Simulation summary

Q: What does HSE06 on r²SCAN geometries give for an O atom (bonded to 3 In and 1 Ga; 2.75 Å from the defect) at an O vacancy holding one H (charge +1; as H on metal; the missing O was bonded to 1 In and 2 Ga; nearest metals Ga at 1.8 Å, In at 2.0 Å, Ga at 2.7 Å, Zn at 3.2 Å and In at 3.3 Å) in amorphous phase of In-Ga-Zn-O with 2:1:1 cation stoichiometry (remark: such values missed their lab check; a learned potential made the glass)?
A: The C_Q(¹⁷O) is -1.80 MHz.

Q: What does LAK on r²SCAN geometries give for an O atom (bonded to 1 Ga and 3 Zn; 3.20 Å from the defect) at an O vacancy holding one H (charge -1; as H on metal; the missing O was bonded to 1 In, 1 Ga and 2 Zn; nearest metals Zn at 1.9 Å, Zn at 2.1 Å, In at 2.7 Å, Ga at 2.7 Å and Zn at 3.1 Å) in amorphous InGaZnO4 (remark: such values missed their lab check; a learned potential made the glass; metals trap two of the electrons, and in HSE06 such forms are almost never as stable as charge +1)?
A: The C_Q(¹⁷O) is -3.81 MHz.